According to PBEsol, CoRh (space group #166) has a total magnetic moment per atom of 1.14 Bohr magnetons per atom. At the PBEsol level, CoCrO4 (space group Cmcm) shows a total magnetic moment per atom of 0.49 Bohr magnetons per atom. According to LDA, CrI2 (space group #4) (uniaxial strain ∥ [100]: -3%, transverse dimensions constant) has a total magnetic moment per atom of 0.00 Bohr magnetons per atom. According to PBE+U, Ir9Gd4Ge5 (space group #166) has a total magnetic moment per atom of 1.58 Bohr magnetons per atom. At the PBEsol level, NiFeB2 (space group #38) ((001) in-plane biaxial strain of +1%) shows a total magnetic moment per atom of 0.24 Bohr magnetons per atom. According to PBE+U, Nb2HfNiO8 (space group #3) has a total magnetic moment per atom of 0.17 Bohr magnetons per atom. According to LDA, FeY2NaO6 (space group #148) has a total magnetic moment per atom of 0.30 Bohr magnetons per atom. At the HSE06 level, AlNiFeMn (space group #216) shows a total magnetic moment per atom of 1.03 Bohr magnetons per atom. At the PBE level, MnPtSe2 (space group P-3m1) (on the lattice of MnPtTe2) shows a total magnetic moment per atom of 0.00 Bohr magnetons per atom. At the PBEsol level, Sr3ZnFe2O6 (space group P4/mmm) shows a total magnetic moment per atom of 0.54 Bohr magnetons per atom. As measured, unstrained Co5Gd (CaCu5 type, P6/mmm) has a saturation moment per atom of 0.217 μB (1.4 K). According to PBE, CaCu5-type Co5Gd (uniaxial [0001] strain of -1.5%) has a total magnetic moment per atom of 2.34 Bohr magnetons per atom. At the PBE0 level, Cr4AlCuS8 (space group #216) shows a total magnetic moment per atom of 0.86 Bohr magnetons per atom. At the RPBE level, TiNi4SiO8 (space group #216) (lattice fixed to that of Ni4TiGeO8) shows a total magnetic moment per atom of 0.57 Bohr magnetons per atom. According to PBE, GaRuLa2O6 (space group #123) (P = 3 GPa) has a total magnetic moment per atom of 0.06 Bohr magnetons per atom. According to PBEsol, NbVO4 (space group #65) ((010) in-plane biaxial strain of +1%) has a total magnetic moment per atom of 0.31 Bohr magnetons per atom. At the PBEsol level, Ni5Pt (space group #47) (uniaxial strain ∥ [001]: -3%, transverse dimensions constant) shows a total magnetic moment per atom of 0.60 Bohr magnetons per atom. According to LDA (VWN), CdI2-type VTe2 (uniaxial [0001] strain of +1%) has a total magnetic moment per atom of 0.00 Bohr magnetons per atom. According to PBE, LuPrSn6 (space group P4/mmm) (-0.8% biaxial strain in the (001) plane) has a total magnetic moment per atom of 0.30 Bohr magnetons per atom. According to LDA, Heusler MnNi2Ge (space group Fm-3m) (at 2.5 GPa) has a total magnetic moment per atom of 0.91 Bohr magnetons per atom. At the RPBE level, Cs2AuMnCl6 (space group P-3m1) (at 8 GPa) shows a total magnetic moment per atom of 0.39 Bohr magnetons per atom. At the PBE level, Ni4Nb3C7 (space group #63) shows a total magnetic moment per atom of 0.00 Bohr magnetons per atom. At the PBE level, NiPtFeMn (space group #47) (+2.4% biaxial strain parallel to (010), zero out-of-plane strain) shows a total magnetic moment per atom of 1.83 Bohr magnetons per atom. According to PBEsol, PVO4 (space group Cmmm) (+2.4% biaxial strain in the (001) plane) has a total magnetic moment per atom of 0.00 Bohr magnetons per atom. According to PBE, CoIn3Cu2 (space group P4mm) (at 1.5 GPa) has a total magnetic moment per atom of 0.13 Bohr magnetons per atom.